crystal, symmetry, case, method, remark, result
SiI adsorbed on Si-terminated TaSi2(10-12) with 7.9 × 10¹⁴ atoms/cm² of predeposited Si, -, 1.53 nm² cell, rev-vdW-DF2, the surface itself rearranges, net atoms-in-molecules (AIM) charge of the adsorbate 0.03 e; work function shift upon adsorption 0.03 eV; highest harmonic wavenumber of the adsorbate 431 cm-1
columbium, Im-3m, "interstitial Cl at the 1/2⟨111⟩ screw dislocation, Burgers vector 1/2⟨111⟩, line along ⟨111⟩, one defect per 8.5 Å of line", PBEsol, -, nearest-neighbor distance of Cl in the bulk 2.24 Å; Löwdin partial charge of Cl in bulk material 0.47 e
Cl_Cu substitution at the metastable configuration of the coincidence-site-lattice interface between Al-terminated θ-CuAl2(001) and N-terminated WC-type TaN(0001), -, "one solute atom per 1.08 nm², matched at 3:15 surface cells, rotated by 15°, TaN strained by 0.1% and -3.7%", PBEsol, "not checked against measurements; an idealized interface, with no sites tried inside the TaN; the clean interface may be only metastable; a lower structure may exist; the solute relaxes over 1 Å off that site", "segregation energy from its most stable form, off the lattice sites beside an empty Cu site, in bulk CuAl2 (negative if bound) (most stable site) -2.72 eV"
an adlayer of CH3O on Rh(100), -, 1.16 nm² cell, r2SCAN+rVV10//rev-vdW-DF2, -, "E_f/adsorbate (mean) at 8.6 per nm², gas references CH4, H2O and H2 0.86 eV; E_f/adsorbate (mean) at 10.3 per nm², gas references CH4, H2O and H2 1.09 eV"
wolfram, Pm-3n, "vacancy-mediated Be diffusion, on W's site, paired with a vacancy of W", PBEsol on r2SCAN geometries, not checked against measurements, "E_m in the (001) plane 2.45 eV; E_m (3D), upper bound 2.58 eV; highest transition-state energy among the impurity hops, referenced to the ground-state impurity–vacancy complex 1.68 eV; E_b(solute–vacancy), with E_b > 0 for attraction 0.02 eV"
clean β-Si3N4(0001) surface, -, "N atom (bonded to 2 C and Ta) of intact adsorbed Ta(NtBu)(NEt2)3, coverage 0.67 per nm²", r2SCAN on r2SCAN+rVV10 geometries, "the surface is metastable, as it has a lower form", "ground-state Bader charge of N -1.23 e; Bader charge of N with the core hole (hole charge included) -1.18 e; number of electrons gained by the adsorbate on core-hole formation from Bader analysis, which overestimates the charge transfer 0.18"
in-plane Cl diffusion in the Σ5 (210)/[001] symmetric tilt GB of BCC Mo, -, -, PBEsol, the same calculation in r2SCAN missed its lab check; may depend on the cell's width, energy difference between the substitutional Cl–vacancy pair on Mo sites and the most stable state of Cl there 0.95 eV
GaN (P63mc) with Sb on 2.78% of the N sites (1.2×10²¹ cm⁻³), -, "periodic array of neutral dopants, at the undoped r2SCAN lattice, no spin-orbit coupling", HSE06 on r2SCAN geometries, not checked against measurements, "CB velocity ratio (doped/undoped, corrected for zone folding, at the E_F expected for 1 e⁻ per dopant) 0.98; Bloch spectral weight of the unfolded CB where E_F would lie if each dopant donated one electron 88 %; projection of the conduction band onto Sb atoms at the Fermi energy for one electron per dopant atom 0.9 %; site-projected conduction-band weight (replaced atom, before doping, at the level reached with one electron per dopant) 1.8 %"
a-In-Ga-O (cation ratio In:Ga = 1:5), -, "Ga atom (bonded to 4 O at 1.82 to 2.00 Å), defect-free, quenched sample 5", LAK on r2SCAN geometries, such values missed their lab check; a learned potential made the glass, ⁷¹Ga NMR quadrupolar coupling parameter C_Q 29.6 MHz
(101)-oriented α-cristobalite SiO2 with a single-silanol surface concentration of 4.9 × 10¹⁴ cm⁻², -, "C atom (in a molecule with no bond to the surface; bonded to H, 2 C and Hf; one of 8 alike) of intact adsorbed Hf(MeCp)2Me(OMe), coverage 0.61 per nm²", PBEsol ΔSCF on r2SCAN+rVV10 geometries, not checked against measurements, "core-level C 1s binding-energy shift (relative to C bonded to H, 2 C and Hf in gaseous Hf(MeCp)2Me(OMe), a mean over 8 such atoms) 0.14 eV"
interstitial H atom near the interface of In0.5Ga0.5As strained in-plane to InP(001), -, "1.1 Å into the InP from interface 1, bonded to 1 P at charge +1, bonded to 2 In at charge -1", TASK, one site in one model; a metastable level in HSE06; the same calculation in HSE06 missed its lab check, "E(0/-1) − E_V, with E_V of In0.5Ga0.5As 0.37 eV"
"aqueous peracetic acid oxidation of Si–H in SiH2(SiH3)-H with HF present, a cluster model of Si", -, "3 further explicit waters, etchant at 1 mol/L, its parts already together, one-step oxidation", ωB97M-V/SMD//B3LYP-D4, this method missed its lab check, "gas-phase electronic term ΔE‡_gas of the Gibbs energy of activation at 25 °C 121.5 kJ mol⁻¹; solvation part of ΔG_act (continuum model, T = 25 °C) -28.7 kJ mol⁻¹; ZPE part of the Gibbs barrier (25 °C) -0.2 kJ mol⁻¹; thermal enthalpy contribution to ΔG‡ at 25 °C 0.8 kJ mol⁻¹; ΔG‡ − ΔH‡ at 25 °C (entropic term, −TΔS‡) 46.0 kJ mol⁻¹"
polar orthorhombic (Pca21) HfO2 with Sc on 6.25% of the cation sites and P on 6.25% of the cation sites, -, "stress-free, one quasi-random Hf28Sc2P2O64 cell, single domain, axis 1 the long one and 3 along the polarization as counted from fluorite", LDA, not checked against measurements, piezoelectric coefficient e33 -1.43 C/m2; piezoelectric coefficient e31 -1.05 C/m2; piezoelectric coefficient e32 -1.62 C/m2; piezoelectric coefficient e15 -0.18 C/m2; piezoelectric coefficient e24 1.21 C/m2
clean InP(110), -, "surface In atom (bonded to 3 P, and to S of the adsorbate; 0.5 Å below the adsorbate-free surface's top heavy atom) beside intact adsorbed H2S, coverage 0.68 per nm²", PBEsol ΔSCF on r2SCAN+rVV10 geometries, "its lab check passed, but had no case like this", In 3d5/2 binding energy shift relative to the substrate peak 0.08 eV
non-crystalline SiO2 on the (-201) plane of beta-phase Ga2O3, -, Si atom (bonded to 4 O at 1.57 to 1.79 Å; 3.3 Å from the defect's centre; 3.6 Å into the amorphous SiO2 from the interface) at an O vacancy (charge +2; 1.3 Å into the amorphous SiO2 from the interface) in a stack, HSE06 ΔSCF, atoms' shifts narrowly missed their lab check; one small model of the interface; includes a wider rearrangement of the stack; atoms move off their sites; the frozen core made Si's shifts 12% too large in test molecules, core-level shift (CLS) of Si 2p from its mean binding energy inside the pristine (defect-free) amorphous SiO2 1.38 eV
IGZO, R3m, ordered model, HSE06 (partly with r2SCAN force constants) + 3- and 4-phonon and isotope scattering, "not checked against measurements; the real, disordered material conducts heat much less well", average phonon scattering rate at 0.5 THz and 300 K 1.5 ns⁻¹; average phonon scattering rate at 1 THz and 300 K 7.8 ns⁻¹; average phonon scattering rate at 1.5 THz and 300 K 21 ns⁻¹; average phonon scattering rate at 2 THz and 300 K 35 ns⁻¹